Calculations on Ba2H3Br (P-3m1, trigonal) with BLYP yield a lowest zone-centre optic mode frequency (negative when imaginary) of 62.47 cm^-1, an average ε_∞ of 3.907, a static refractive index n(0) averaged over directions of 1.977 and an optical birefringence (extraordinary minus ordinary) of -0.097.
Calculations on Ba2HfZrO6 (Fm-3m, cubic) (-3% (001) biaxial strain) with BEEF-vdW yield a lowest zone-centre optic mode frequency (negative when imaginary) of -104.2 cm^-1.
With HSE06 hybrid DFT, we obtain for YGaOSe2 (P4/nmm) a lowest zone-centre optic mode frequency (negative when imaginary) of -128.3 cm^-1.
With PET-OMat-S (machine-learned potential), we obtain for CrCdInF6 (P312) (on the lattice of MoCdInF6) a lowest zone-centre optic mode frequency (negative when imaginary) of 36.58 cm^-1.
With DFT-LDA, we obtain for germanium disulphide (I-42d, tetragonal) ((001)-plane biaxial strain: +3%, cell clamped out of plane) (remark: doubtful: it relaxed to a cell whose proportions differ from the given one's by over 8%) a lowest zone-centre optic mode frequency (negative when imaginary) of 90.71 cm^-1.
With r2SCAN meta-GGA, we obtain for RbLi2SbBr6 (R-3, rhombohedral) (+0.8% (0001) biaxial strain) a lowest zone-centre optic mode frequency (negative when imaginary) of 39.77 cm^-1.
Calculations on CsMgAuSe2 (Cmme, orthorhombic) with PET-OMat-S (machine-learned potential) yield a lowest zone-centre optic mode frequency (negative when imaginary) of 24.87 cm^-1.
With MACE-MPA-0 (machine-learned potential), we obtain for full-Heusler MnCo2Al (+1.6% (001) biaxial strain) a lowest zone-centre optic mode frequency (negative when imaginary) of 211.9 cm^-1.
Calculations on SbTe2 (C2/m) with PET-OMat-S (machine-learned potential) yield a lowest zone-centre optic mode frequency (negative when imaginary) of 43.67 cm^-1.
Calculations on InAl4AsSb4 (R3m, rhombohedral) (+1.5% axial strain in the [11-20] direction) with r2SCAN meta-GGA yield a lowest zone-centre optic mode frequency (negative when imaginary) of 32.04 cm^-1.
With GGA-PBEsol, we obtain for NaRb2TlF6 (R-3, rhombohedral) ((0001)-plane biaxial strain: -2.25%, cell clamped out of plane) a lowest zone-centre optic mode frequency (negative when imaginary) of -36.81 cm^-1, an average ε_∞ of 2.344, a static refractive index n(0) averaged over directions of 1.531 and an optical birefringence (extraordinary minus ordinary) of -0.002.
Calculations on MgScCu2 (Fm-3m, cubic) ((111)-plane biaxial strain: +2%, cell clamped out of plane) with GGA-PBEsol yield a lowest zone-centre optic mode frequency (negative when imaginary) of 83.76 cm^-1.
Calculations on In2STe2 (Imm2, orthorhombic) with GGA-PBEsol yield a lowest zone-centre optic mode frequency (negative when imaginary) of 46.35 cm^-1, a lattice thermal conductivity at 300 K, averaged over x, y and z of 2.105 W/mK and a mean κ_lat of the monoisotopic crystal at T = 300 K of 2.120 W/mK.
Calculations on ScAgCuSi (F-43m, cubic) with HSEsol yield a lowest zone-centre optic mode frequency (negative when imaginary) of 116.8 cm^-1.
Calculations on Mo6RhNi (Pm-3, cubic) with MACE-MPA-0 (machine-learned potential) yield a lowest zone-centre optic mode frequency (negative when imaginary) of 72.02 cm^-1.
With HSE03, we obtain for Co2NiAl (P4/mmm) (-3% uniaxial strain along [110], other dimensions held) a lowest zone-centre optic mode frequency (negative when imaginary) of 175.6 cm^-1.